First-principles data

Q: What does r2SCAN ΔSCF on r2SCAN+rVV10 geometries give for a C atom (in C8H19MoN2; bonded to N and 3 C; one of 2 alike) of the adsorbed product of the step O-Mo(NtBu)2(NMe2)* → O-MoH(NtBu)2* + MeN=CH2 (earlier: Mo(NtBu)2(NMe2)2 binds at O-H and loses NMe2 as HNMe2) on α-cristobalite SiO2(101) with 4.9 single silanols per nm² (coverage 0.61 per nm²) (remark: its lab check passed, but had no case like this; the product may have lower forms)?
A: The EB(C 1s) (adsorbate-free surface E_vac = 0, calibrated to one experimental line) is 291.17 eV.